First-principles data

We ran r2SCAN+rVV10 on Sn2AgSbTe4 in Cmmm and found that its mean atomic volume is 29.6 Å³/atom.

We ran HSE on HgBF4 in C2/m and found that its mean atomic volume is 15.6 Å³/atom.